{"compound": "Ba1 Hg4 Sr2", "space_group": "Immm, no. 71", "method": "r2SCAN+SOC", "density of states N(E) averaged over approximately EF ± 0.2 eV [states/eV per atom]": 0.708}